DFT results

Formula	Method	Work of interfacial separation [J m-2]	Smallest cross-interface atomic separation [Å]	Interface dipole potential [eV]
film of t-HfO2(101) on Bi2Te2Se(0001)	r²SCAN+rVV10	0.397	2.96	0.215